DFT results

HSE06 gives interstitial H in a non-crystalline In-W-Zn mixed oxide (In:W:Zn = 3:1:2 by moles of metal) (site-averaged value) (remark: a learned potential made the glass; not checked against measurements; the RPA puts such levels lower in energy; single trapped electrons weren't searched, and may be lower in hybrids) a transition level below conduction band (+1/-1) of -0.04 eV, a transition level below conduction band (+1/-1, after any downhill hop at each charge) of -0.03 eV and a transition level below conduction band (+1/-1, counting only the hydride at -1) of -0.35 eV. r²SCAN ΔSCF predicts that an O atom (bonded to 4 Hf at 2.03 to 2.81 Å; 3.4 Å from the defect's centre; 4.5 Å into the amorphous HfO2 from the electrode's outer plane) at N on O's site (1.6 Å into the amorphous HfO2 from the electrode's outer plane) in a stack of Ti$_{3}$AlC(001)/a-HfO$_{2}$/Ti$_{3}$AlC(001) MIM structure (remark: atoms' shifts narrowly missed their lab check; one small model of the interface; the stack's own moments are left out; the oxide's binding energies are probably too high) has a core-level O 1s binding energy (from the Fermi level, calibrated to one measured line) of 530.93 eV. r2SCAN predicts that S substituting for Co at the coincidence interface of Si-terminated CoSi2(111) with Ta-terminated WC-type TaN(0001) (substituting on the most compressed Co site, one solute atom per 0.86 nm², matched at 7:12 surface cells, rotated by 10.9°, TaN strained by -2.2% and -2.2%) (remark: not checked against measurements; an idealized interface, with no sites tried inside the TaN) has a segregation energy from a substitutional site in bulk CoSi2 (negative if bound) of 0.75 eV. LDA + Kubo-Greenwood on PBEsol geometries predicts that randomly placed Ti atoms on W sites in WC (P-6m2) (11.8 per 100 lattice sites, or 24% of the W sites, atoms at rest, averaged over directions) has a residual resistivity of 96.5 μΩ cm and a residual resistivity per defect concentration of 8.2 μΩ cm per % of sites. HSE06 predicts that Ti-doped monoclinic Hf$_{0.75}$Zr$_{0.25}$O$_{2}$ (P21/c) with 3.12% of cation sites substituted (zero external stress, random alloy modelled by one Hf$_{23}$Zr$_{8}$TiO$_{64}$ SQS) has a mean static permittivity (at fixed strain) of 18.3, a lowest principal static permittivity (at fixed strain) of 15.2, a middle principal static permittivity (at fixed strain) of 18.7 and a highest principal static permittivity (at fixed strain) of 20.9. HSE06 gives the C$_\text{O}$-C$_\text{O}$ associate in HZO (#7) (polar orthorhombic phase, Hf and Zr in alternate (001) planes, charge +1, spin 1/2, on the O site with 2 Hf and 2 Zr at a mean 2.19 Å and the O site with 2 Hf and 2 Zr at a mean 2.19 Å, about C1 symmetry, nucleus: Hf with 6 O at 2.03 to 2.26 Å and 1 C at 2.43 Å, 2.43 Å from the atom with the most spin) (remark: this charge is never the stable one) a net spin on the atom (in its Voronoi cell) of 0.006 electrons and a net d spin on the atom (in its PAW sphere) of 0.004 electrons. r2SCAN predicts that an In atom (bonded to 5 O; to 6 O without the defect; 2.86 Å from the defect) at an O vacancy (charge 0; the missing O was bonded to 3 In and 1 Ga; nearest metals Ga at 1.7 Å, In at 1.9 Å, In at 2.4 Å, In at 2.9 Å and In at 3.5 Å) in amorphous indium gallium zinc oxide with an atomic ratio of In:Ga:Zn = 10:1:1 (remark: such values missed their lab check, which had only other elements; a learned potential made the glass) has a quadrupole coupling C_Q of ¹¹⁵In of 279 MHz and a field-gradient asymmetry η of 0.23. r2SCAN predicts that cubic barium fluoride (#225) (fluorite structure, (001)[110] shear, other stress components relaxed) (remark: past the first instability in r2SCAN) has a volume change (at 24.5% shear strain) of 0.1 %, a volume change (at 28% shear strain) of 0.2 % and a volume change (at 31.5% shear strain) of 0.1 %. DD-PBE0 on HSE06 geometries gives the Ge$_\text{La}$-O$_\text{i}$ associate in hexagonal lanthanum(III) oxide (#164) (charge +2, spin 1/2, about C1 symmetry, nucleus: O with 1 O at 1.32 Å and 5 La at 2.61 to 3.20 Å, 1.32 Å from the atom with the most spin) an isotropic ¹⁷O hyperfine coupling a of -31.2 MHz, an axial ¹⁷O hyperfine coupling b (A∥ = a + 2b) of -65.4 MHz, a quadrupole coupling eQVzz/h of ¹⁷O of -14.1 MHz and a net spin on the atom (in its Voronoi cell) of 0.363 electrons. r²SCAN ΔSCF predicts that an In atom (with a share of the trapped electrons; neighbours O at 2.20, 2.23, 2.25 and 2.28 Å; nearest metal Zn at 2.56 Å; 2.7 Å from the defect) at interstitial H (charge -1; as a hydroxyl; nearest metals Zn at 2.5 Å, Zn at 2.7 Å, In at 2.7 Å, In at 3.0 Å and In at 3.0 Å) in amorphous In-Zn oxide (In:Zn = 2:1) (remark: not checked against measurements; a learned potential made the glass; the structure isn't a minimum in HSE06; it may ionize in a larger cell; metals trap two of the electrons, and in HSE06 such forms are almost never as stable as charge +1; includes a lasting rearrangement of the glass; without the cell's charged background, about 0.2 eV higher per unit of positive charge) has a core-level In 3d binding-energy shift (relative to its element's mean in the defect-free film) of -0.38 eV. r²SCAN molecular dynamics predicts that one impact of a neutral 25 eV Xe atom on bare Cu(111) surface (θ = 0° from the surface normal, impact parameters b$_{1}$ = 0.71 Å and b$_{2}$ = 1.90 Å (both top-layer Cu), T$_{slab}$ = 0 K, depth = 0 at the topmost host atom, negative above) (remark: one trajectory, not a mean) has a gain in potential energy (at 1.3 fs) of -0.05 eV, a gain in potential energy (at 11.6 fs) of -0.07 eV, a gain in potential energy (at 22.3 fs) of 0.00 eV, a gain in potential energy (at 33 fs) of 0.59 eV, a gain in potential energy (at 44.2 fs) of 4.51 eV and a gain in potential energy (at 51.9 fs) of 9.14 eV. HSE06 gives Hf on Al's site next to Si on Al's site in wurtzite AlN (P63mc) (charge -1, spin 1/2, about Cs symmetry) a net spin on all the Al atoms of 0.20 electrons, a net spin on all the Hf atoms of 0.37 electrons, a net spin on all the N atoms of 0.27 electrons and a net spin on all the Si atoms of 0.16 electrons.